Simulation summary

HSE06+D3(BJ) gives Br substituting for S (site 4 of 4) in ZrSn3S8 in P-3m1 (1 in 24) (remark: doubtful) a theoretical largest eigenvalue gap in the neighborhood of the Fermi level of 1.596 eV, a total spin moment per cell of 0.500 μB and a largest on-site spin moment of 0.061 μB.
HISS predicts that MgScNO in P4/mmm has a theoretical E_gap of 2.65 eV.
BLYP predicts that a substitutional Na impurity at the Ca site (Na_{Ca}) in orthorhombic Sr2CaO3 in #70 (substituted fraction x = 1/4) (remark: doubtful: it includes the strain energy of another functional's geometry) has a ΔE_sub of 4.37 eV.
GGA-PBEsol gives a neutral Al vacancy (V_{Al}) (next to 4 As) in orthorhombic Ga2Al2PAs3 in #38 (32 atoms per supercell) a theoretical largest eigenvalue gap in the neighborhood of the Fermi level of 0.773 eV and a theoretical E_gap (HOMO-LUMO) of 0.000 eV.
LAK predicts that Ca2IrB in R3m has a density of states N(E) averaged over approximately EF ± 0.4 eV of 0.538 states/eV per atom.
HSE06 gives Cd substituting for In (site 6 of 6) in In6P2AsSb3 in Pmm2 (1 in 12) (remark: doubtful: it includes the strain energy of another functional's geometry) a ΔE_sub of 0.71 eV.
GGA-PBEsol gives tetragonal CuIn2AsTe2(1 0 0) in #119 (8.7 Å thick film) a γ_surf of 0.45 J m⁻².
GGA-PBEsol gives hexagonal Hf3Co2Au3(10-10) in #189 (12.0 Å thick film) an E_vac − EF of 3.97 eV.
EV93 gives monoclinic In2B2As3Sb(0 1 0) in #8 (5.6 Å thick film) a density of states N(E) averaged over approximately EF ± 0.2 eV of 0.225 states/eV per atom.
GGA-PBEsol gives tetragonal YZrBi in #139 a formation energy of -0.65 eV per atom.
GGA-PBEsol gives a substitutional Re atom (Re_{Ag}) in Ag (substituted fraction x = 1/27) (remark: doubtful) a density of states N(E) averaged over approximately EF ± 0.4 eV of 0.370 states/eV per atom, a total spin moment per cell of 2.295 μB and a largest on-site spin moment of 1.631 μB.
HSEsol+SOC predicts that ThNiPb in F-43m (remark: doubtful: the gap is so narrow that the bands may be crossed or inverted) has a theoretical Eg^dir of 0.076 eV.
rev-vdW-DF2 predicts that Hf2PdSi2 in C2/m has a density of states N(E) averaged over approximately EF ± 0.2 eV of 0.390 states/eV per atom.
GGA-PBEsol predicts that KAgC2 in P4/mmm has a theoretical largest eigenvalue gap in the neighborhood of the Fermi level of 2.237 eV and a theoretical E_gap (HOMO-LUMO) of 2.237 eV.
EV93 gives BaCa3Se4 in P4/mmm (remark: doubtful) a CBM effective mass of 0.46 m_e.
r2SCAN+SOC gives cubic RuPdGa2(1 1 0) in #225 (6.4 Å thick film) an E_vac − EF of 4.80 eV.